compound & symmetry & case & functional & ΔE$_{sub}$ [eV] \\
\hline
V$_2$Mg$_3$O$_8$ & Cmce & substitutional iridium impurity at the vanadium site (Ir$_\text{V}$), sublattice concentration 1/4 & HSE06 & 9.1 \\
Au$_2$MnMg & P4/mmm & substitutional rhenium impurity at the manganese site (Re$_\text{Mn}$), sublattice concentration 1/8 & PET-OMat-S (machine-learned potential) & 2.5 \\